Calculated properties

- NbW₂ReS₈ (Pmm2, #25), -1.6% biaxial strain in the (010) plane: rev-vdW-DF2 volume 17.4 Å3/atom